Computed values

4H-SiC in P63mc, hexagonal, Ta_C, 4H crystal with 1E20 cm-3 defects of charge +1, Ta sitting off the k-type C lattice site, carrier-phonon scattering omitted by r2SCAN + T-matrix and Boltzmann transport (remark: this method missed its lab check on dopants that give free carriers; the defect's scattering is probably a little low) -> phonon thermal conductivity normal to the c-axis at room temperature 104 W/mK, lattice thermal conductivity along the c axis at room temperature 95.7 W/mK
native molybdenum oxide, modeled as amorphous MoO3 with 4.1 OH groups per nm², compared with amorphous SiO2 with 4.1 OH groups per nm², initial uptake of (ethylcyclopentadienyl)(pyrrolyl)ruthenium with no inhibitor, at 10 Pa precursor by transition-state theory on rev-vdW-DF2//r2SCAN+rVV10 (no better than guessing on published processes) (remark: this method missed its lab check on sticking probabilities; first steps on ideal surfaces, not a film's selectivity; one patch of a glass that a learned potential made; the slab has a lower form; this approach missed its lab check on selectivity; uptake on SiO2 is rough; uptake on oxidised Mo is rough) -> orders of magnitude in uptake-rate ratio, oxidized Mo over SiO2, at 250 °C 5.6, orders of magnitude in uptake-rate ratio, oxidized Mo over SiO2, at 350 °C 4.4
missing oxygen atom in amorphous In-Ga-Zn oxide with In, Ga and Zn in the atomic ratio 4:1:1, 23 electron-trapping sites sampled, Fermi level at the CBM by HISS (remark: a learned potential made the glass; not checked against measurements) -> proportion of sites with equilibrium charge state +2 52 %, proportion of sites with equilibrium charge state 0 48 %
amorphous TiO2 with 4.1 OH per nm², reaction O-H* + Ru(tmm)(CO)3 → O-Ru(CO)3(tmm·H)* (Ru(tmm)(CO)3 = tricarbonyl(trimethylenemethane)ruthenium) at a full inhibitor layer of pyridine (bound by pyridine + H* → C5H6N*; 1.4 per nm²), 1.46 nm² cell by r2SCAN+rVV10 (remark: not checked against measurements; a higher saddle may lie on the way; an unconfirmed saddle; one patch of a glass that a learned potential made; the reference layer relaxed to a lower form) -> apparent activation energy relative to the separated reactants 0.28 eV, ΔE‡ (from the adsorbed state) 1.02 eV, ΔETS, inhibited minus uninhibited surface, each at its best site -0.01 eV
gas-phase dissociative ionization e⁻ + AgCl(PMe3) → AgCl + PMe3⁺ + 2 e⁻ by B2GP-PLYP-D3(BJ)//ωB97X-D3(BJ) (remark: not checked against measurements) -> Eth (thermochemical, 0 K) 9.69 eV
InGaZnO4 in the amorphous state, In atom (bonded to 5 O; to 6 O without the defect; 2.41 Å from the defect) at an O vacancy (charge 0; the missing O was bonded to 1 In, 1 Ga and 1 Zn; nearest metals Ga at 1.7 Å, Zn at 1.8 Å, In at 2.4 Å, Zn at 3.2 Å and In at 3.4 Å) by HSE06 on r2SCAN geometries (remark: such values missed their lab check, which had only other elements; a learned potential made the glass) -> ¹¹⁵In nuclear quadrupole coupling constant (C_Q) -160 MHz
tetragonal P42/nmc HfO2 with La and Nb substituting 3.12% and 3.12% of the cations, respectively, fully relaxed Hf30LaNbO64 supercell, one special quasi-random structure by r2SCAN+rVV10 (remark: this method missed its lab check; the tetragonal cell is distorted, and is tetragonal only on average) -> direction-averaged clamped-strain static permittivity 31.1, lowest principal static dielectric constant at constant strain 18.4, intermediate principal static κ at fixed strain 37.0, maximum principal value of the clamped static dielectric tensor (constant strain) 37.9
GaAs in F-43m, cubic, As PKA, bonded to 4 Ga, 144-atom cell at 0 K by r2SCAN molecular dynamics (remark: not checked against measurements) -> mean threshold displacement energy (for any lasting damage, over 6 random directions) 17.3 eV, lowest threshold displacement energy (for any lasting damage, of 10 directions tried) 10.4 eV, mean threshold displacement energy (for a Frenkel pair, not necessarily of the struck atom, over 6 random directions) 17.9 eV, lowest threshold displacement energy (for a Frenkel pair, not necessarily of the struck atom, of 10 directions tried) 10.4 eV
non-crystalline In-Zn oxide of metal composition In:Zn = 1:1, In atom (neighbours O at 2.15, 2.20, 2.21, 2.22, 2.36 and 2.39 Å; nearest metal In at 3.23 Å), non-defective cell, melt-quench realization 1 by r²SCAN (remark: not checked against measurements; a learned potential made the glass) -> In 1s binding energy shift in the initial-state approximation, relative to the In mean in the pristine film 0.45 eV
wurtzite ZnO in P63mc, hexagonal, N_O–V_O pair, charge +2, spin 1/2, about Cs symmetry, nucleus: O with 4 Zn at 1.96 to 2.00 Å, 3.17 Å from the atom with the most spin, mean of 2 alike by r2SCAN on HSE06 geometries -> electric quadrupole interaction constant eQV_zz/h of O-17 -0.91 MHz, Voronoi atomic spin population ρ 0.054 electrons
bulk GaN (P63mc) in which silicon occupies 2.78% of the nitrogen positions (impurity density 1.2×10²¹ cm⁻³), neutral dopants on a regular lattice, r2SCAN cell of the dopant-free crystal, SOC off by HSE06 on r2SCAN geometries (remark: not checked against measurements) -> band velocity relative to the undoped band's (corrected for the array's band folding, valence band, at the level that one hole per dopant would reach) 0.96, spectral weight kept by the valence band after unfolding, at the nominal EF for one hole per dopant 70 %, share of the band on Si (valence band, at the level that one hole per dopant would reach) 0.3 %, share of the band on the replaced atom before doping (valence band, at the level that one hole per dopant would reach) 2.1 %
Sb_1 on Mo(110), adsorption only, no surface reaction by RPBE (remark: the same calculation in r2SCAN+rVV10 missed its lab check) -> adatom binding energy Eb, free-atom reference (positive = bound) 4.12 eV